First-principles data

Calculations on Ca3Te2Se in Immm with r2SCAN+rVV10 yield an elastic constant (C44) of 22.9 GPa, an elastic constant (C55) of 43.6 GPa and an elastic constant (C66) of 23.3 GPa.